We ran r²SCAN+rVV10 on a gain peak (mostly the antisymmetric N-H stretch of NH2 bonded to Si) in the infrared difference spectrum (after less before, reacting groups only, field normal to the surface, 20 cm-1 line width) of the step NH3(g) → NH2* + H* (at the two atoms of one dimer (bare Si and bare Si)) on bare Si(001) slab with the (2×1) reconstruction (A_cell = 2.4 nm²) (remark: not checked against measurements; this method's intensities are noisy on Si and Ge, and weak ones by twofold or more; the product may have lower forms) and found that its IR intensity gain per cell, expressed as a single line of equal peak height is 1.3 km/mol.